First-principles data

| compound | system | method | remark | result |
|---|---|---|---|---|
| polar tetragonal (P4mm) BaTiO3(001) slab between the (001) faces of two short-circuited iridium electrodes | 17 cation planes thick, ending in TiO2, fcc Ir strained to fit the film, abrupt single-domain model | r2SCAN+rVV10 | not checked against measurements; carriers spilled into the film in r2SCAN+rVV10, so barriers and fields reflect a pinned band edge, not the interface | normal component of the zero-field polarisation for the structure at the film's mid-thickness 22.9 μC/cm²; electric displacement at the centre of the film 21.8 μC/cm² |
| polar tetragonal (P4mm) PbZr0.5Ti0.5O3(001) slab between the (001) faces of two short-circuited copper electrodes | 17 cation planes thick, ending in PbO, ordered alloy, fcc Cu strained to fit the film, single domain | r2SCAN+rVV10 | not checked against measurements; an interface reacted | normal component of the zero-field polarisation for the structure at the film's mid-thickness 84.7 μC/cm²; electric displacement at the centre of the film 84.6 μC/cm²; perpendicular strain ε_⊥ at the centre of the film, measured from bulk with the same in-plane lattice 0.1 % |